{"formula": "AlInN2Zr4", "sg": "P-6m2, hexagonal", "xc": "GGA-PBEsol", "lattice constant a [Å]": 3.246, "lattice constant c [Å]": 14.54, "density [g/cm³]": 6.695, "mean distance to the nearest neighbour [Å]": 2.446, "shortest distance from Al to its first shell of neighbours [Å]": 2.970, "longest distance from Al to its first shell of neighbours [Å]": 3.246}
{"formula": "Se4TaW", "sg": "P-6m2, hexagonal", "case": "on the lattice of TaWS4", "xc": "rev-vdW-DF2", "density of states within about 0.2 eV of the Fermi level [states/eV per atom]": 0.478}
{"formula": "Co3Li3O8Ru", "sg": "R-3m, rhombohedral", "xc": "PBE+U", "net magnetic moment [μB/atom]": 0.13}
{"formula": "AsGa2P", "sg": "Pmc21, orthorhombic", "case": "+3.6% uniaxial strain along [010]", "xc": "GGA-PBE", "longest distance from Ga to its first shell of neighbours [Å]": 2.531, "mean transverse strain [%]": -0.685}
{"formula": "Ga2Al3BN6", "sg": "P3m1", "xc": "PET-OMAD-S (machine-learned potential)", "lowest optical phonon at the zone centre (negative if imaginary) [cm⁻¹]": 94.41}
{"formula": "Ga4Pt", "sg": "Fmmm, orthorhombic", "xc": "revTPSS", "formation energy [eV/atom]": -0.28}
{"formula": "GaAlNAs", "sg": "R3m", "case": "+1% uniaxial strain along [0001], other dimensions held", "xc": "GGA-PBE", "mean distance to the nearest neighbour [Å]": 2.118, "shortest distance from Ga to its first shell of neighbours [Å]": 2.008, "longest distance from Ga to its first shell of neighbours [Å]": 2.008}
{"formula": "InGaSe2", "sg": "R3m", "case": "+1.5% uniaxial strain along [1-100]", "xc": "LDA", "lowest optical phonon at the zone centre (negative if imaginary) [cm⁻¹]": 46.80}
{"formula": "CrN2Ti", "sg": "P4/mmm, tetragonal", "case": "+3.6% uniaxial strain along [001], other dimensions held", "xc": "GGA-PBEsol", "density of states within about 0.2 eV of the Fermi level [states/eV per atom]": 0.404, "mean Fermi velocity [10⁵ m/s]": 4.973, "spin polarisation near the Fermi level [%]": 2.03, "largest spin moment on one atom [μB]": 2.380, "energy relative to the unstrained cell [meV/atom]": 19.72, "uniaxial stress, positive in tension [GPa]": 18.46}
{"formula": "Sn3S2Se4", "case": "sheet", "xc": "GGA-PBEsol", "remark": "doubtful", "electron affinity [eV]": 5.42}
{"formula": "15R-zinc sulfide", "case": "started as R3m (form 2)", "xc": "PET-OMAD-S (machine-learned potential)", "energy relative to the R3m (form 1) structure [meV/atom]": 0.15}
{"formula": "IrPt", "sg": "R-3m, rhombohedral", "case": "+3% biaxial strain in the (10-10) plane, other dimensions held", "xc": "GGA-PBEsol", "density of states within about 0.2 eV of the Fermi level [states/eV per atom]": 1.494, "mean Fermi velocity [10⁵ m/s]": 4.367, "energy relative to the unstrained cell [meV/atom]": 56.89, "mean in-plane stress, positive in tension [GPa]": 19.10}